DFT results

Formula & Symmetry & System & Functional & Result \\
\hline
ZnBeAlPN4 & P21/c & - & r2SCAN meta-GGA & volume 9.5 Å^3/atom \\
BaCaNI & R3m, rhombohedral & (11-20) facet & r2SCAN meta-GGA & E_surf 0.28 J/m^2 \\
ThPaN2 & P4/mmm, tetragonal & (110) facet & r2SCAN meta-GGA & E_surf 1.55 J/m^2 \\
EuNi2As2 & P4/nmm, tetragonal & (100) facet & r2SCAN meta-GGA & work function 3.96 eV \\